DFT results

Formula  System  Method  Remark  Longest Ta-I bond length within the adsorbate [Å]
TaI5 on Si-terminated TaSi2(10-12) with 6.5 I atoms per nm² preadsorbed  1.53 nm² of surface per periodic cell  rev-vdW-DF2  the surface itself rearranges; an adsorbed state may be short-lived; it may split as it lands; the search may have missed a lower arrangement of the layer  2.72